Simulation summary

A Zr atom (in Cl3Zr; bonded to 3 Cl, and to 3 Ge of the surface) of the adsorbed product of the step ZrCl4 → ZrCl3* + Cl* on clean (100) surface of germanium with p(2×2) ordering of buckled dimers (adsorbed at an areal density of 0.78/nm²) was studied in HSE06 ΔSCF on r2SCAN+rVV10 geometries (remark: its lab check passed, but had no case like this; its calibration, in a metal, may not carry over; the product may have lower forms; less sure, as electrons probably drifted into a level that the hole pulls down; less sure for a transition metal in a compound), where its binding energy E_b of the zirconium 3d5/2 level with respect to the vacuum level of the surface without adsorbates (calibrated to one measured line) equals 185.45 eV. Within HSE06 ΔSCF on r2SCAN+rVV10 geometries, a surface Zr atom (bonded to 6 O, and to N of the adsorbate; 1.0 Å below the adsorbate-free surface's top heavy atom) beside the adsorbed product of the step O-H* + Zr(NMe2)4 → O-Zr(NMe2)3* + HNMe2 on hydroxylated monoclinic ZrO2(001) surface (7.5 bridging OH/nm²) (adsorbed at an areal density of 0.93/nm²) (remark: its lab check passed, but had no case like this; its calibration, in a metal, may not carry over; the product may have lower forms; less sure for a transition metal in a compound) is found to have a binding energy E_b of the zirconium 3d5/2 level with respect to the vacuum level of the surface without adsorbates (calibrated to one measured line) of 186.55 eV.